Simulation summary

1. triclinic Te2O3F2 in P-1, biaxially strained by +1% in the (001) plane: r²SCAN+D4 E_strained − E_unstrained 0.623 meV per atom, ⟨σ∥⟩ (tension positive) 0.672 GPa
2. orthorhombic In5As3SO2 in Pmm2, under uniaxial strain of -0.8% in the [100] direction: DFT (r2SCAN) mean atomic volume 26 Å³/atom